Relaxed structures from a DFT study of these cases:
- a Ge dangling bond (backed by two Ge and one O) with added O near the interface of GeO2 on Ge(001)
- a Ge dangling bond (backed by two Ge and one O) near the interface of GeO2 on Ge(001)

They can include metastable forms and reference structures, such as a clean host or a free molecule. Learned potentials proposed many of the starting structures, and made any amorphous part.

A periodic cell (Ge124H5O64, charge +1), relaxed in HSE06:
193
Lattice="11.3532 0 0 0 11.3532 0 0.4811 -0.3806 28.5721" pbc="T T T"
O 8.097 1.985 0.027
H 4.276 9.318 0.071
O 4.967 4.853 0.162
O 5.778 0.478 0.591
O 8.567 8.24 0.818
O 3.137 2.828 0.859
H 11.115 5.413 0.98
Ge 1.998 7.411 1.295
Ge 9.747 9.475 1.346
Ge 7.155 1.312 1.356
Ge 1.963 1.64 1.464
Ge 4.25 4.026 1.546
Ge 10.16 4.362 1.549
Ge 3.825 9.168 1.508
Ge 7.434 7.12 1.655
Ge 0.176 8.393 2.675
Ge 3.032 11.181 2.743
Ge 8.584 11.183 2.689
Ge 0.167 2.755 2.765
Ge 5.884 2.776 2.849
Ge 2.921 5.638 2.774
Ge 5.716 8.362 2.861
Ge 8.724 5.612 3.036
Ge 10.054 1.279 4.102
Ge 4.465 1.263 4.191
Ge 1.53 4.205 4.212
Ge 1.497 9.884 4.164
Ge 7.162 9.862 4.196
Ge 7.242 4.175 4.315
Ge 4.378 6.923 4.285
Ge 10.196 7.059 4.287
Ge 3.008 2.747 5.552
Ge 8.699 2.715 5.608
Ge 2.948 8.444 5.585
Ge 8.663 8.477 5.588
Ge 0.098 11.275 5.601
Ge 0.189 5.605 5.7
Ge 5.804 5.565 5.712
Ge 5.843 11.275 5.682
Ge 1.557 1.358 6.976
Ge 10.09 4.168 7.043
Ge 7.256 7.05 7.019
Ge 4.382 9.843 7.025
Ge 7.277 1.345 7.068
Ge 4.387 4.134 7.074
Ge 1.594 7.042 7.082
Ge 10.049 9.88 7.057
Ge 2.971 -0.058 8.401
Ge 0.179 2.768 8.443
Ge 8.666 5.626 8.417
Ge 5.833 8.456 8.444
Ge 8.673 -0.051 8.504
Ge 5.848 2.758 8.472
Ge 3.009 5.612 8.481
Ge 11.488 8.456 8.457
Ge 4.393 1.337 9.84
Ge 7.266 4.23 9.847
Ge 1.57 9.892 9.841
Ge 10.119 1.379 9.891
Ge 1.577 4.194 9.88
Ge 4.445 7.035 9.887
Ge 10.059 7.036 9.87
Ge 7.224 9.885 9.89
Ge 3.013 8.499 11.249
Ge 11.538 -0.056 11.288
Ge 5.79 -0.044 11.29
Ge 3.027 2.777 11.274
Ge 8.716 2.862 11.259
Ge 5.862 5.613 11.299
Ge 11.487 5.614 11.265
Ge 8.645 8.468 11.299
Ge 7.229 1.468 12.588
Ge 1.586 7.05 12.603
Ge 1.608 1.372 12.696
Ge 4.463 4.172 12.71
Ge 7.231 7.051 12.739
Ge 4.373 9.912 12.745
Ge 10.1 9.893 12.689
Ge 10.111 4.241 12.765
Ge 8.646 0.081 13.952
Ge 2.976 5.614 13.996
Ge 11.582 2.783 14.126
Ge 11.546 8.418 14.062
Ge 5.771 8.469 14.142
Ge 3.013 0.025 14.203
Ge 5.915 2.802 14.175
Ge 8.697 5.704 14.178
Ge 7.277 9.975 15.328
Ge 10.045 1.43 15.472
Ge 1.681 4.21 15.511
Ge 4.344 6.938 15.508
Ge 1.393 10.008 15.489
Ge 4.53 1.355 15.636
Ge 7.327 4.274 15.622
Ge 10.165 7.098 15.604
Ge 9.119 9.085 16.594
Ge 10.861 10.891 16.72
O 3.112 7.428 16.752
Ge 5.977 -0.141 16.942
Ge 3.381 3.106 16.914
Ge 9.045 3.105 16.91
Ge 11.459 5.439 16.901
Ge 5.684 5.512 16.934
Ge 2.566 8.973 17.374
O 4.564 4.276 17.533
O 10.263 4.264 17.467
H 6.856 0.692 17.879
O 6.32 6.542 18.235
O 8.297 9.013 18.179
O 1.051 6.007 18.332
O 11.364 -0.098 18.41
O 8.552 2.305 18.412
O 2.631 2.435 18.36
Ge 4.551 9.915 18.48
O 1.096 8.733 19.021
O 10.083 7.056 19.205
O 3.846 -0.118 19.385
Ge 0.438 7.083 19.534
O 6.775 4.029 19.638
Ge 8.993 8.357 19.623
O 5.132 8.724 19.637
Ge 6.131 7.312 19.796
Ge 11.531 10.179 19.752
Ge 8.242 3.102 19.93
Ge 2.621 2.999 20.005
O 1.096 3.784 20.253
O 3.855 4.184 20.255
O 9.62 4.057 20.396
O 10.04 9.53 20.381
O 7.663 7.761 20.528
Ge 5.482 4.461 20.754
O 5.506 6.186 20.969
Ge 3.894 0.339 21.059
O 2.785 1.683 21.139
O 0.976 10.946 21.064
O 7.956 1.961 21.203
O 0.836 7.018 21.213
Ge 11.053 3.57 21.263
O 5.52 0.836 21.411
O 10.888 1.942 21.805
O 3.534 10.293 22.002
Ge 6.523 2.011 22.197
O 5.848 3.622 22.232
Ge 11.668 0.517 22.424
O 11.168 4.698 22.566
O 5.648 8.391 22.596
Ge 11.679 6.339 22.769
O 10.439 10.874 23.112
Ge 4.465 9.523 23.254
O 10.307 7.203 23.449
O 1.522 0.83 23.627
O 3.362 2.931 23.714
O 7.598 6.281 23.702
O 6.945 1.633 23.82
O 1.698 6.305 23.826
Ge 6.063 7.131 23.769
O 4.605 6.143 23.974
H 3.853 3.61 24.185
O 3.247 8.661 24.156
O 5.141 10.829 24.182
O 8.043 10.446 24.421
Ge 2.09 2.159 24.61
Ge 9.136 6.535 24.593
Ge 3.145 6.969 24.554
Ge 6.671 0.133 24.66
Ge 9.705 10.986 24.7
O 0.774 3.269 24.86
O 9.93 5.101 25.192
O 6.053 8.21 25.154
H 9.796 1.011 25.328
O 10.394 9.72 25.665
Ge 11.176 4.172 25.998
O 8.703 7.538 25.962
O 2.773 1.484 26.058
O 6.57 0.596 26.334
O 3.023 6.711 26.273
Ge 7.087 7.947 26.516
O 1.665 10.171 26.485
O 10.345 2.918 26.887
Ge 11.512 9.416 26.937
O 11.775 7.698 26.988
Ge 2.668 0.096 27.091
O 0.876 5.029 27.108
O 6.387 6.541 27.252
Ge 1.694 6.567 27.423
O 4.237 10.733 27.369
O 6.909 9.375 27.495
Ge 5.968 10.87 27.552
O 8.069 4.283 27.721
Ge 9.308 3.17 28.278
O 1.833 0.572 28.543
Ge 6.922 5.39 28.455
O 10.845 9.908 28.476

A periodic cell (Ge124H5O64, net moment 1 μB), relaxed in HSE06:
193
Lattice="11.3532 0 0 0 11.3532 0 0.4811 -0.3806 28.5721" pbc="T T T"
O 8.108 1.992 0.01
O 10.537 10.3 0.039
H 4.316 9.302 0.072
O 5.004 4.873 0.176
O 5.782 0.5 0.561
O 8.617 8.268 0.827
O 3.172 2.844 0.861
H 11.141 5.408 0.981
Ge 7.163 1.316 1.337
Ge 2.003 7.437 1.305
Ge 9.793 9.484 1.414
Ge 1.982 1.664 1.452
Ge 3.85 9.176 1.507
Ge 4.279 4.044 1.553
Ge 10.184 4.366 1.562
Ge 7.477 7.146 1.658
Ge 0.207 8.395 2.728
Ge 3.056 11.195 2.723
Ge 8.598 11.203 2.696
Ge 0.199 2.766 2.775
Ge 5.913 2.785 2.846
Ge 2.943 5.654 2.769
Ge 5.748 8.376 2.86
Ge 8.757 5.629 3.041
Ge 10.086 1.286 4.104
Ge 4.494 1.268 4.182
Ge 1.566 4.217 4.217
Ge 1.543 9.901 4.174
Ge 7.193 9.871 4.204
Ge 7.278 4.182 4.311
Ge 4.414 6.928 4.277
Ge 10.23 7.053 4.315
Ge 3.047 2.756 5.55
Ge 0.136 -0.066 5.605
Ge 8.74 2.727 5.607
Ge 2.996 8.454 5.579
Ge 8.699 8.487 5.596
Ge 5.875 -0.068 5.682
Ge 0.231 5.605 5.717
Ge 5.841 5.571 5.707
Ge 1.598 1.367 6.977
Ge 10.132 4.167 7.049
Ge 7.296 7.053 7.019
Ge 4.427 9.842 7.024
Ge 7.32 1.353 7.061
Ge 4.43 4.14 7.072
Ge 1.644 7.056 7.077
Ge 10.095 9.887 7.06
Ge 3.015 -0.061 8.39
Ge 0.224 2.774 8.449
Ge 8.714 5.63 8.415
Ge 5.881 8.461 8.446
Ge 8.719 -0.041 8.501
Ge 5.897 2.766 8.466
Ge 3.057 5.625 8.474
Ge 0.19 8.466 8.456
Ge 4.45 1.323 9.816
Ge 7.319 4.232 9.846
Ge 1.621 9.904 9.847
Ge 10.168 1.38 9.894
Ge 1.628 4.208 9.871
Ge 4.496 7.038 9.886
Ge 10.121 7.037 9.858
Ge 7.28 9.887 9.886
Ge 3.08 2.763 11.226
Ge 3.069 8.506 11.248
Ge 0.237 -0.043 11.298
Ge 5.847 -0.043 11.285
Ge 8.768 2.864 11.262
Ge 0.19 5.623 11.27
Ge 5.919 5.617 11.294
Ge 8.723 8.476 11.279
Ge 7.293 1.457 12.593
Ge 1.639 7.068 12.607
Ge 1.671 1.401 12.686
Ge 4.52 4.128 12.657
Ge 7.314 7.062 12.708
Ge 4.428 9.924 12.741
Ge 10.163 9.892 12.695
Ge 10.168 4.24 12.768
Ge 3.048 5.575 13.92
Ge 8.718 0.081 13.965
Ge 0.296 2.801 14.14
Ge 0.271 8.457 14.085
Ge 5.881 8.494 14.1
Ge 3.048 0.035 14.186
Ge 5.965 2.79 14.164
Ge 8.756 5.71 14.169
Ge 4.524 6.851 15.342
Ge 7.347 9.99 15.352
Ge 10.159 1.385 15.489
Ge 1.739 4.264 15.516
Ge 1.532 9.984 15.538
Ge 4.586 1.339 15.623
Ge 7.417 4.236 15.603
Ge 10.224 7.108 15.59
O 3.248 7.282 16.503
Ge 9.181 9.069 16.618
Ge 10.96 10.848 16.779
Ge 3.414 3.095 16.879
Ge 9.142 3.083 16.887
Ge 5.754 5.456 16.888
Ge 11.503 5.484 16.942
Ge 6.016 -0.151 16.968
Ge 2.601 8.714 17.299
O 4.597 4.264 17.51
O 10.32 4.273 17.469
H 6.909 0.717 17.86
O 6.293 6.533 18.19
O 8.318 8.892 18.166
O 2.585 2.429 18.292
Ge 4.488 9.839 18.344
O 8.573 2.316 18.378
O 0.97 6.114 18.412
O 11.217 -0.061 18.499
O 3.742 -0.211 19.276
O 0.781 8.799 19.317
O 9.964 6.998 19.548
O 6.703 3.989 19.57
O 5.09 8.723 19.582
Ge 0.34 7.131 19.675
Ge 8.887 8.361 19.719
Ge 6.04 7.288 19.75
Ge 8.177 3.079 19.888
Ge 11.28 10.236 19.882
Ge 2.532 2.925 19.956
O 0.97 3.627 20.235
O 3.742 4.138 20.209
O 9.521 4.029 20.451
O 9.72 9.696 20.474
O 7.515 7.763 20.555
Ge 5.384 4.413 20.664
Ge 3.814 0.232 20.945
O 5.392 6.134 20.891
O 2.749 1.607 21.073
O 7.851 1.881 21.101
O 0.791 11.013 21.153
O 5.44 0.71 21.347
Ge 10.957 3.526 21.303
O 0.915 6.883 21.297
O 3.435 10.221 21.941
O 10.719 1.958 21.988
Ge 6.419 1.929 22.093
O 5.753 3.544 22.129
Ge 11.565 0.546 22.543
O 11.129 4.646 22.605
O 5.564 8.337 22.588
Ge 11.658 6.278 22.817
Ge 4.365 9.476 23.203
O 10.427 10.848 23.306
O 10.273 7.171 23.446
O 3.335 2.971 23.65
O 1.488 0.885 23.666
O 6.842 1.577 23.727
O 7.54 6.253 23.711
Ge 6.001 7.101 23.771
O 4.55 6.102 23.995
O 1.617 6.238 23.96
H 3.827 3.686 24.066
O 3.162 8.614 24.129
O 5.035 10.773 24.155
O 7.946 10.426 24.457
Ge 6.556 0.109 24.612
Ge 2.101 2.216 24.605
Ge 9.089 6.519 24.579
Ge 3.094 6.935 24.582
Ge 9.57 -0.32 24.814
O 0.816 3.345 24.91
O 9.883 5.098 25.216
O 5.986 8.181 25.155
H 9.574 1.093 25.364
O 8.669 7.559 25.923
O 10.203 9.861 25.929
O 2.843 1.543 26.032
Ge 11.166 4.217 26.018
O 6.453 0.619 26.279
O 3.026 6.726 26.314
O 1.595 10.303 26.423
Ge 7.061 7.966 26.492
O 10.369 2.936 26.903
O 11.798 7.786 26.937
Ge 11.505 9.5 26.988
Ge 2.656 0.165 27.066
O 0.809 5.109 27.151
O 6.399 6.565 27.274
Ge 1.67 6.629 27.437
O 4.186 10.741 27.409
O 6.88 9.406 27.456
Ge 5.927 10.892 27.529
O 8.096 4.302 27.733
Ge 9.328 3.179 28.291
O 1.825 0.664 28.513
Ge 6.955 5.415 28.466

A periodic cell (Ge124H5O64, charge -1), relaxed in HSE06:
193
Lattice="11.3532 0 0 0 11.3532 0 0.4811 -0.3806 28.5721" pbc="T T T"
O 8.166 1.99 0.024
H 4.314 9.337 0.073
O 10.632 10.271 0.081
O 4.998 4.924 0.197
O 5.821 0.493 0.543
O 8.63 8.279 0.834
O 3.179 2.861 0.882
H 11.168 5.421 1.022
Ge 7.186 1.321 1.33
Ge 2.001 7.448 1.282
Ge 9.813 9.485 1.431
Ge 1.987 1.676 1.467
Ge 3.847 9.188 1.506
Ge 4.285 4.067 1.567
Ge 10.196 4.372 1.561
Ge 7.483 7.157 1.659
Ge 0.211 8.384 2.746
Ge 3.049 11.197 2.738
Ge 8.602 11.204 2.706
Ge 0.194 2.768 2.791
Ge 5.917 2.784 2.843
Ge 2.931 5.668 2.777
Ge 5.744 8.38 2.863
Ge 8.753 5.625 3.043
Ge 10.079 1.288 4.123
Ge 4.49 1.273 4.192
Ge 1.556 4.223 4.233
Ge 1.537 9.898 4.193
Ge 7.186 9.873 4.213
Ge 7.269 4.182 4.32
Ge 4.403 6.94 4.291
Ge 10.221 7.045 4.331
Ge 0.122 -0.072 5.624
Ge 8.722 2.724 5.627
Ge 3.034 2.754 5.566
Ge 2.985 8.457 5.612
Ge 8.683 8.48 5.611
Ge 5.861 -0.071 5.697
Ge 0.213 5.597 5.744
Ge 5.824 5.568 5.719
Ge 1.58 1.364 7
Ge 7.273 7.049 7.039
Ge 7.298 1.348 7.085
Ge 4.411 4.139 7.092
Ge 10.105 4.161 7.08
Ge 1.627 7.047 7.105
Ge 4.409 9.854 7.059
Ge 10.076 9.88 7.079
Ge 2.99 -0.052 8.436
Ge 8.679 5.623 8.448
Ge 8.694 -0.053 8.524
Ge 0.195 2.762 8.477
Ge 5.868 2.759 8.493
Ge 3.031 5.609 8.511
Ge 5.851 8.45 8.474
Ge 0.166 8.457 8.481
Ge 4.411 1.349 9.874
Ge 10.139 1.365 9.926
Ge 1.59 4.192 9.911
Ge 7.273 4.227 9.883
Ge 4.46 7.031 9.925
Ge 10.098 7.023 9.887
Ge 1.592 9.892 9.88
Ge 7.253 9.873 9.911
Ge 0.204 -0.065 11.336
Ge 5.806 -0.06 11.301
Ge 3.031 2.782 11.315
Ge 8.735 2.858 11.284
Ge 5.865 5.603 11.347
Ge 11.512 5.61 11.313
Ge 3.019 8.483 11.296
Ge 8.691 8.45 11.305
Ge 7.241 1.453 12.591
Ge 1.631 1.365 12.749
Ge 7.297 7.027 12.741
Ge 1.586 7.052 12.684
Ge 10.129 9.854 12.725
Ge 4.417 4.202 12.773
Ge 10.133 4.223 12.806
Ge 4.401 9.897 12.767
Ge 8.663 0.048 13.933
Ge 5.876 2.77 14.145
Ge 2.973 5.662 14.139
Ge 5.843 8.443 14.109
Ge 3.004 -0.029 14.24
Ge 0.251 2.784 14.184
Ge 8.735 5.689 14.224
Ge 11.553 8.413 14.169
Ge 7.304 9.964 15.322
Ge 10.106 1.306 15.451
Ge 4.538 1.317 15.635
Ge 1.626 4.247 15.644
Ge 7.27 4.235 15.556
Ge 4.342 7.13 15.553
Ge 1.548 9.879 15.633
Ge 10.18 7.049 15.731
Ge 9.123 9.077 16.634
Ge 8.937 2.946 16.792
Ge 10.947 10.809 16.805
Ge 5.958 -0.21 16.943
Ge 3.388 3.086 16.902
Ge 5.652 5.539 16.853
Ge 2.906 8.456 17.089
Ge 11.36 5.355 17.163
O 10.081 4.15 17.322
O 4.534 4.314 17.488
H 6.832 0.647 17.855
O 1.945 7.239 17.918
O 6.422 6.45 18.17
O 8.218 9.157 18.181
O 8.456 2.169 18.311
O 2.721 2.362 18.365
Ge 4.564 9.709 18.372
O 11.129 0.014 18.482
O 0.445 5.583 18.84
O 10.339 7.638 18.848
Ge 0.712 7.331 19.305
O 3.822 11.018 19.297
O 1.149 9.111 19.415
O 6.681 3.875 19.518
Ge 9.063 8.545 19.59
O 5.331 8.679 19.596
Ge 6.29 7.236 19.728
Ge 8.178 2.991 19.815
Ge 11.409 10.358 19.897
Ge 2.642 2.9 20.015
O 3.745 4.237 20.242
O 1.001 3.302 20.319
O 9.537 3.95 20.312
O 7.857 7.612 20.422
O 9.85 9.794 20.518
Ge 5.428 4.391 20.645
Ge 3.951 0.158 20.947
O 5.631 6.104 20.901
O 0.79 0.007 21.107
O 3.086 1.643 21.128
O 7.916 1.835 21.082
O 0.867 7.135 21.095
Ge 10.94 3.552 21.272
O 5.602 0.514 21.399
O 3.457 10.212 21.98
Ge 6.48 1.86 22.061
O 5.762 3.451 22.075
O 10.63 2.136 22.243
O 11.11 4.824 22.417
Ge 11.548 0.698 22.582
Ge 11.685 6.446 22.578
O 5.607 8.355 22.559
Ge 4.416 9.479 23.223
O 10.312 7.263 23.37
O 10.531 10.881 23.357
O 7.576 6.267 23.642
O 1.516 1.008 23.674
O 6.891 1.583 23.719
O 3.406 3.064 23.702
O 1.642 6.328 23.741
Ge 6.026 7.086 23.711
O 4.566 6.094 23.918
H 3.876 3.797 24.11
O 3.237 8.627 24.183
O 5.079 10.764 24.2
O 7.992 10.435 24.443
Ge 9.138 6.574 24.477
Ge 3.092 6.922 24.488
Ge 6.604 0.122 24.604
Ge 2.139 2.322 24.617
Ge 9.599 -0.272 24.814
O 0.882 3.491 24.901
O 5.999 8.143 25.116
O 9.868 5.136 25.152
H 9.552 1.157 25.32
O 8.705 7.606 25.837
Ge 11.144 4.281 25.98
O 10.181 9.979 26.029
O 2.844 1.638 26.066
O 2.981 6.605 26.209
O 6.509 0.634 26.275
Ge 7.098 7.969 26.434
O 1.608 10.382 26.407
O 0.5 7.854 26.849
O 10.363 2.975 26.852
Ge 11.539 9.558 26.99
Ge 2.677 0.233 27.061
O 0.701 5.182 27.182
O 6.463 6.565 27.239
Ge 1.664 6.651 27.379
O 6.869 9.395 27.416
O 4.204 10.798 27.403
Ge 5.951 10.901 27.505
O 8.084 4.277 27.754
Ge 9.358 3.187 28.272
O 1.839 0.692 28.521
Ge 6.97 5.43 28.461

A periodic cell (Ge124H5O64, charge -1), relaxed in HSE06:
193
Lattice="11.3532 0 0 0 11.3532 0 0.4811 -0.3806 28.5721" pbc="T T T"
O 8.125 2.02 0.024
H 4.317 9.337 0.075
O 5.011 4.868 0.185
O 5.794 0.556 0.534
O 8.607 8.278 0.833
O 3.167 2.866 0.867
H 11.147 5.444 0.992
Ge 7.173 1.34 1.342
Ge 2.027 7.439 1.321
Ge 9.787 9.505 1.384
Ge 1.987 1.677 1.464
Ge 3.861 9.195 1.511
Ge 4.283 4.053 1.568
Ge 10.194 4.395 1.569
Ge 7.479 7.156 1.679
Ge 0.215 8.423 2.704
Ge 3.068 11.213 2.733
Ge 8.607 11.218 2.696
Ge 0.207 2.79 2.781
Ge 2.96 5.669 2.794
Ge 5.922 2.8 2.857
Ge 5.756 8.399 2.87
Ge 8.769 5.649 3.057
Ge 10.091 1.31 4.107
Ge 4.503 1.289 4.195
Ge 1.573 4.236 4.232
Ge 1.544 9.921 4.171
Ge 7.202 9.893 4.214
Ge 7.284 4.204 4.321
Ge 4.427 6.956 4.295
Ge 10.244 7.089 4.31
Ge 0.146 -0.041 5.606
Ge 3.057 2.777 5.565
Ge 8.748 2.751 5.613
Ge 3.001 8.484 5.587
Ge 8.714 8.511 5.604
Ge 5.884 -0.044 5.694
Ge 0.239 5.639 5.722
Ge 5.854 5.597 5.721
Ge 1.607 1.387 6.988
Ge 7.315 7.075 7.029
Ge 4.426 9.876 7.038
Ge 7.33 1.38 7.07
Ge 4.442 4.165 7.083
Ge 10.138 4.199 7.054
Ge 1.66 7.08 7.086
Ge 10.111 9.913 7.066
Ge 3.024 -0.022 8.422
Ge 0.233 2.805 8.448
Ge 8.721 5.65 8.439
Ge 5.888 8.485 8.44
Ge 8.734 -0.012 8.502
Ge 5.911 2.797 8.48
Ge 3.069 5.647 8.487
Ge 0.213 8.497 8.462
Ge 4.457 1.382 9.848
Ge 10.175 1.417 9.894
Ge 1.635 4.228 9.881
Ge 7.323 4.253 9.882
Ge 4.519 7.06 9.888
Ge 10.148 7.064 9.855
Ge 1.632 9.932 9.876
Ge 7.279 9.922 9.87
Ge 8.727 8.507 11.239
Ge 0.239 0.007 11.309
Ge 5.862 -0.005 11.284
Ge 3.094 2.828 11.277
Ge 8.78 2.878 11.292
Ge 0.205 5.644 11.276
Ge 5.918 5.644 11.329
Ge 3.106 8.527 11.253
Ge 7.294 1.474 12.629
Ge 1.688 7.07 12.595
Ge 1.688 1.433 12.709
Ge 7.368 7.086 12.687
Ge 4.483 9.941 12.744
Ge 10.126 9.934 12.659
Ge 4.501 4.213 12.755
Ge 10.19 4.257 12.781
Ge 0.263 8.487 13.949
Ge 8.685 0.07 14.015
Ge 3.05 5.673 14.077
Ge 5.97 8.519 14.084
Ge 3.075 0.039 14.175
Ge 0.331 2.849 14.166
Ge 5.96 2.816 14.198
Ge 8.776 5.735 14.165
Ge 10.15 1.428 15.438
Ge 4.453 7.161 15.418
Ge 1.535 9.946 15.432
Ge 10.291 7.153 15.489
Ge 7.329 9.997 15.489
Ge 7.356 4.335 15.601
Ge 1.662 4.355 15.628
Ge 4.559 1.353 15.659
Ge 9.278 9.05 16.589
Ge 2.764 8.329 16.743
Ge 11.013 10.891 16.708
Ge 9.16 3.186 16.798
Ge 3.392 3.156 16.878
Ge 5.669 5.611 16.862
O 10.375 4.373 17.116
Ge 11.634 5.818 17.076
Ge 5.79 11.06 17.055
O 1.815 6.967 17.249
O 4.573 4.353 17.465
H 6.603 0.488 18.099
O 8.817 8.269 18.108
O 8.661 2.316 18.275
O 6.313 6.516 18.253
Ge 4.159 9.591 18.324
O 11.435 0.053 18.368
O 2.71 2.446 18.352
O 11.463 5.955 18.858
O 0.571 8.834 19.305
O 3.488 10.925 19.279
O 6.734 3.888 19.506
O 4.609 8.399 19.569
Ge 8.233 3.009 19.8
Ge 5.949 7.319 19.761
Ge 8.821 8.583 19.81
Ge 11.225 10.385 19.756
Ge 2.629 2.963 20.004
Ge 11.475 7.266 19.965
O 9.511 10.17 20.097
O 1.068 3.638 20.323
O 3.821 4.21 20.259
O 9.539 3.997 20.391
O 7.203 8.381 20.351
O 9.836 7.41 20.589
Ge 5.499 4.374 20.658
Ge 3.781 0.146 20.887
O 7.897 1.759 20.964
O 5.709 6.077 20.984
O 0.718 -0.263 21.094
O 2.851 1.604 21.076
O 5.459 0.566 21.179
Ge 10.981 3.604 21.284
O 1.038 7.032 21.445
Ge 6.46 1.769 21.945
O 10.724 2.069 22.046
O 3.392 10.215 21.988
O 5.811 3.389 22.065
Ge 11.497 0.589 22.501
O 11.053 4.781 22.549
O 5.539 8.307 22.602
Ge 11.702 6.35 22.891
Ge 4.333 9.439 23.214
O 10.309 10.901 23.207
O 6.909 1.406 23.576
O 3.301 2.919 23.637
O 10.373 7.245 23.635
O 1.41 0.841 23.671
O 7.594 6.296 23.732
Ge 6.024 7.087 23.783
O 1.653 6.149 24.043
O 4.591 6.066 24.031
H 3.805 3.614 24.069
O 3.151 8.56 24.149
O 5.026 10.722 24.171
O 7.949 10.319 24.515
Ge 6.571 0.033 24.575
Ge 2.05 2.178 24.582
Ge 9.125 6.544 24.645
Ge 3.127 6.885 24.621
Ge 9.577 10.963 24.787
O 0.776 3.325 24.872
O 5.989 8.166 25.17
O 9.871 5.089 25.267
H 9.58 0.985 25.428
O 10.337 9.744 25.761
O 2.779 1.53 26.029
Ge 11.18 4.207 26.019
O 8.664 7.541 26.012
O 6.466 0.627 26.22
O 3.073 6.719 26.361
Ge 7.047 7.975 26.523
O 1.645 10.239 26.474
O 10.386 2.936 26.922
O 0.461 7.741 27.017
Ge 11.522 9.453 26.968
Ge 2.652 0.161 27.081
O 0.865 5.068 27.144
O 6.367 6.597 27.332
O 4.206 10.785 27.409
Ge 1.709 6.589 27.468
O 6.876 9.435 27.458
Ge 5.944 10.935 27.506
O 8.1 4.325 27.741
Ge 9.339 3.208 28.298
O 1.827 0.658 28.532
Ge 6.954 5.427 28.489
O 10.911 9.945 28.529
